Within DFT (r2SCAN), AgSr2 (C2/m, monoclinic) is found to have a visible light transmittance of a 10 nm film of 55 %, a width of the hyperbolic frequency range of 0.00 eV and an absorptive part ε2 of the interband dielectric function averaged from 800 to 2500 nm of 30.
C17H17NO5 (P-1) was studied in r²SCAN with spin–orbit coupling, where its spin-splitting energy ΔE (VB) equals 0.00 meV, its k-linear spin-splitting coefficient of the valence band equals 0.00 eV Å, its spin splitting ΔCB equals 0.00 meV and its conduction-band spin-splitting coefficient α equals 0.00 eV Å.